PBE0 run on ordered GaP0.8As0.2 (R3m, rhombohedral), +1.6% uniaxial strain along [1-100] finished: calculated minimum direct band gap = 2.697 eV; vs experiment: GaP0.8As0.2 (alloy, F-43m): smallest direct gap 2.44 eV (polycrystal, 1e+17 carriers per cm³, 300 K, electroreflectance)
r2SCAN run on HfNb2Mo3N6 (P3m1, trigonal), -1.5% uniaxial strain along [1-100] finished: ⟨ε_⊥⟩ = 0.402 %
r2SCAN run on HfMoN2 (P-6m2, hexagonal) finished: ΔE_f = -1.02 eV/atom
PBE+D3(BJ) run on In6TeSSe4 (Cm), -2.4% biaxial strain in the (001) plane finished: E(ε) − E(0) = 5.980 meV per atom, average in-plane stress (tensile positive) = -1.490 GPa